DFT results

Cd3ZnSeTe3 (R3m) by r2SCAN meta-GGA -> formation energy -0.60 eV atom⁻¹
Zr₂O (P3̄m1, #164) by HISS -> volume 15.8 Å³/atom
TaNbWMo (I4/mmm, #139) by DFT (PBEsol) -> volume 16.4 Å³/atom
SrMgHfPt2 (I-4m2) by DFT (PBEsol) -> second-order elastic constant C33 148.8 GPa, second-order elastic constant C44 25.01 GPa, isotropically averaged Drude plasma energy 3.511 eV, ħω_p,ab 3.689 eV, c-axis Drude plasma frequency 3.124 eV, direction-averaged ρλ 17.25 10⁻¹⁶ Ω m²